DFT results

## C_O-H complex near the a-SiO2/a-InGaZnO4 interface, 1.2 Å into the amorphous SiO2 from interface 1
r2SCAN results
remark: one site in one model; the passivant doesn't stay bonded at the defect; includes a wider rearrangement of the stack; an unsure charge correction; the same calculation in HSE06 missed its lab check
thermodynamic charge-state transition energy (+7/+5) measured from the valence band top of amorphous InGaZnO4: 0.11 eV
thermodynamic charge-state transition energy (+5/0) measured from the valence band top of amorphous InGaZnO4: 1.42 eV

## W_Ga-H complex near the a-HfO2/a-InGaZnO4 interface, 1.4 Å into the amorphous InGaZnO4 from interface 1
HSE06 results
remark: one site in one model; one charge is only metastable; not checked against measurements
thermodynamic charge-state transition energy (+1/0) measured from the valence band top of amorphous InGaZnO4: 3.70 eV

## interstitial O near the interface of amorphous Al2O3 on amorphous InGaZnO4, 5.0 Å into the amorphous Al2O3 from interface 2, bonded to 1 O at charge +2, bonded to 3 Al at charge -2
HISS results
remark: one site in one model; its depth differs with its charge; the same calculation in HSE06 missed its lab check
thermodynamic charge-state transition energy (0/-2) measured from the valence band top of amorphous InGaZnO4: 2.69 eV